Calculated properties

[harmonic transition-state theory on rev-vdW-DF2] SiHF₃* → SiF₃* + H* on C49 TiSi₂(021) (Si-terminated, a < c < b setting) (remark: this method missed its lab check on barriers; the saddle is mainly another motion than the bond's breaking): log10 of the forward rate constant in s⁻¹ (200 °C) = 9.4, log10 of the forward rate constant in s⁻¹ (300 °C) = 9.7, log10 of the forward rate constant in s⁻¹ (400 °C) = 10.0, log10 of the backward rate constant in s⁻¹ (300 °C, per site at unit coverages) = 3.7, log10 of the reaction probability per collision from the gas (300 °C) = -3.8
[harmonic transition-state theory on r2SCAN+rVV10//rev-vdW-DF2] PF* → F* + P* on Al-terminated RuAl(100) (remark: the same calculation in rev-vdW-DF2 missed its lab check on barriers; no saddle, as the path falls straight to the products): log10 of the forward rate constant in s⁻¹ (200 °C) = 12.0, log10 of the forward rate constant in s⁻¹ (300 °C) = 12.0, log10 of the forward rate constant in s⁻¹ (400 °C) = 12.1, log10 of the backward rate constant in s⁻¹ (300 °C, per site at unit coverages) = -8.8
[harmonic transition-state theory on RPBE//rev-vdW-DF2] the reaction MoHCp2* → MoH(Cp)* + (Cp)* on Mo(111) (remark: the barrier may be too low, as DFT didn't follow the whole path; the barrier may be far too high, as the path may not begin at the reactant's lowest pose): log10 of the forward rate constant in s⁻¹ (200 °C) = 3.5, log10 of the forward rate constant in s⁻¹ (300 °C) = 5.0, log10 of the forward rate constant in s⁻¹ (400 °C) = 6.1, log10 of the backward rate constant in s⁻¹ (300 °C, per site at unit coverages) = -4.4
[harmonic transition-state theory on r2SCAN+rVV10//rev-vdW-DF2] conversion of adsorbed CH₃N(C)CH₃ and adsorbed oxygen into adsorbed CH₃N(C)CH₂ and adsorbed OH on W(110) (remark: the same calculation in rev-vdW-DF2 missed its lab check on barriers): log10 of the forward rate constant in s⁻¹ (200 °C, per site at unit coverages) = -1.9, log10 of the forward rate constant in s⁻¹ (300 °C, per site at unit coverages) = 0.6, log10 of the forward rate constant in s⁻¹ (400 °C, per site at unit coverages) = 2.3, log10 of the backward rate constant in s⁻¹ (300 °C, per site at unit coverages) = 9.1
[harmonic transition-state theory on r2SCAN+rVV10//rev-vdW-DF2] surface reaction Ti(HBr)NBr₃_ads → TiNBr₃_ads + HBr_ads at the N/Ti-terminated (100) surface of TiN (remark: the same calculation in rev-vdW-DF2 missed its lab check on barriers; freeing the products takes more than this barrier; only an estimate, as no saddle converged; a reactant or product has no intact minimum): log10 of the forward rate constant in s⁻¹ (200 °C) = 10.1, log10 of the forward rate constant in s⁻¹ (300 °C) = 10.5, log10 of the forward rate constant in s⁻¹ (400 °C) = 10.7
[harmonic transition-state theory on r2SCAN+rVV10//rev-vdW-DF2] dissociation of adsorbed NHNH into 2 adsorbed NH on the Hf/N-terminated HfN(100) surface (remark: the same calculation in rev-vdW-DF2 missed its lab check on barriers; the program warned about an electronic state): log10 of the forward rate constant in s⁻¹ (200 °C) = 2.3, log10 of the forward rate constant in s⁻¹ (300 °C) = 4.1, log10 of the forward rate constant in s⁻¹ (400 °C) = 5.5, log10 of the backward rate constant in s⁻¹ (300 °C, per site at unit coverages) = -4.3, log10 of the reaction probability per collision from the gas (300 °C) = 0.0
[harmonic transition-state theory on RPBE//rev-vdW-DF2] elementary step MoO₂Br₂* → MoOBr₂* + O* on β-Mo₂N(001) (Mo/N termination) (remark: it probably has a faster way to split; further bonds break past the saddle): log10 of the forward rate constant in s⁻¹ (200 °C) = -3.4, log10 of the forward rate constant in s⁻¹ (300 °C) = -0.4, log10 of the forward rate constant in s⁻¹ (400 °C) = 1.7, log10 of the backward rate constant in s⁻¹ (300 °C, per site at unit coverages) = 10.4, log10 of the reaction probability per collision from the gas (300 °C) = 0.0
[harmonic transition-state theory on r2SCAN+rVV10//rev-vdW-DF2] Al(N(CH₃)₂)I(ads) → Al(N(CH₃)₂)(ads) + I(ads) on γ-TiAl(110) (Al termination) (remark: the same calculation in rev-vdW-DF2 missed its lab check on barriers; the saddle has no imaginary mode on a rigid slab; the slab's lower magnetic state isn't used): log10 of the forward rate constant in s⁻¹ (200 °C) = 3.9, log10 of the forward rate constant in s⁻¹ (300 °C) = 5.4, log10 of the forward rate constant in s⁻¹ (400 °C) = 6.4, log10 of the backward rate constant in s⁻¹ (300 °C, per site at unit coverages) = 12.3